Computed values

When the Sb_Sn defect (4-fold site) in rhombohedral Pt2AgSn4 (space group R-3m, rhombohedral) (1/16 substitution) is calculated with r²SCAN-L (remark: doubtful: it includes the strain energy of another functional's geometry), the energy of substitution is 0.3 eV.
We ran optPBE-vdW on the Co_S defect (site 3 of 3) in monoclinic TiS3 (space group P21/m, monoclinic) (1/24 substitution) and found that its net μ_spin per cell is 1 μB and its highest spin magnetic moment among all atomic sites is 1.416 μB.
We ran rVV10 on a 2D slab of trigonal Y2GeCl2 (space group P-3m1, trigonal) (1L) and found that its valence band maximum below the vacuum level is 4.4 eV.
When the Vac_V⁰ defect in cubic perovskite KVF3 (cell size N_atoms = 40) is calculated with DFT-r2SCAN (remark: not the ground state), the average outward movement of the atoms coordinating the defect site is 0.133 Å and the maximum host-atom displacement is 0.273 Å.